Calculated properties

r2SCAN+rVV10 gives C8H10CuN8O6 (No. 2) a saturation magnetisation μ_0M_s of 0.036 T. r2SCAN+rVV10 gives RbIn2NpBr6 (R3) a saturation magnetisation μ_0M_s of 0.12 T.